Calculated properties

When PbZn4Se5 [I4/mmm] is calculated with vdW-DF2 (remark: doubtful), the electronic DOS in a window of about ±0.2 eV centered on the Fermi energy is 0.200 states/eV per atom.
We ran r²SCAN on FeCo2Ga [Cmmm] (remark: doubtful) and found that its electronic DOS in a window of about ±0.2 eV centered on the Fermi energy is 0.364 states/eV per atom and its degree of spin polarisation around E_F is 0.61 %.
When La3Tl [Pm-3m] (+2.4% isotropic strain within the (001) plane) is calculated with rev-vdW-DF2, the electronic DOS in a window of about ±0.2 eV centered on the Fermi energy is 1.298 states/eV per atom and the mean magnitude of the group velocity on the Fermi surface is 2.860 10⁵ m/s.
When InAlAs2 [P-3m1] (on the lattice of GaAlAs2) is calculated with LDA+SOC, the electronic DOS in a window of about ±0.2 eV centered on the Fermi energy is 0.301 states/eV per atom and the mean magnitude of the group velocity on the Fermi surface is 6.795 10⁵ m/s.